At the PBE level, a neutral O_i center in rock-salt NbC (32-atom supercell, elemental reference states) shows a formation energy of 1.9 eV.
According to PBE, hafnium titanium sulfide (HfTi3S8) in Cmmm, No. 65 has an E_form of -1.2 eV per atom.
At the LDA level, an isolated sheet of ZrPI in P3m1, No. 156 (1L) shows a cleavage energy of 0.3 J/m^2.
According to PBEsol, the (100) surface of Cu3Se2 in P-421m (12.5 Å film) has a mean nearest-neighbour distance of 2.356 angstrom, a slab thickness between the outermost nuclei of 12.27 angstrom and a shortest interatomic distance of 2.299 angstrom.
According to SevenNet-0 (machine-learned potential), monoclinic Li2ZrO3 in C2/c, No. 15 has an E_form of -2.7 eV per atom. Experiment gives Li2ZrO3 (C2/c) a formation enthalpy of -1762.3 kJ/mol (298 K).
At the LDA level, intermetallic Li2Pd4ZnSn in R-3m, No. 166 shows a density of states within about 0.4 eV of the Fermi energy of 0.370 states/eV per atom.
At the SevenNet-0 (machine-learned potential) level, the (110) face of LiMgPdSn-type VFeCoAl (slab thickness = 8.0 Å) shows a surface energy γ of 1.9 J/m^2.
According to r2SCAN, a (11-20) film of CaAlSi (about 10 Å thick (on the ordered crystal's own axes), with Ba for the outermost Ca) has a density of states within about 0.2 eV of the Fermi energy of 0.384 states/eV per atom.
According to SevenNet-0 (machine-learned potential), intermetallic Au2CuSn3 in P-3m1, No. 164 has an E_form of -0.1 eV per atom.
According to PBE, the (10-10) surface of WMoN2 in P-3m1 (9.8 Å film) has a calculated VBM–CBM gap of 0.0 eV.
According to PBEsol, a Sb_Si center (site 2 of 2) in 4H-SiC in P6_3mc, No. 186 (1/16 substitution) has a cell parameter a of 3.117 angstrom, a c of 10.17 angstrom, an average bond length at the dopant site (4 nearest neighbors) of 2.060 angstrom and a volume change per atom of 2.807 %.
At the WC level, a C_N center (next to 4 Nb and 2 Ta) in tantalum niobium nitride (TaNbN2) in Pmm2, No. 25 (25% C-doped) shows a density of states within about 0.4 eV of the Fermi energy of 0.336 states/eV per atom.